Calculated properties

Crystal	Space group	System	Theory	Largest lasting moment of a d shell in the paramagnet [μB]	Largest instantaneous moment of a d shell [μB]
Sn<sub>3</sub>FeNi<sub>12</sub> intermetallic	#123	-	PBEsol+DMFT	2.600	2.803
Cd<sub>3</sub>MnS<sub>3</sub>Se	#38	-1% biaxial strain parallel to (001)	PBEsol+DMFT	4.785	4.807
Mn<sub>2</sub>FeSn intermetallic	#123	-	PBEsol+DMFT	2.627	3.034
Ba2CuO2Cl2	I4/mmm	-	PBEsol+DMFT	0.827	0.928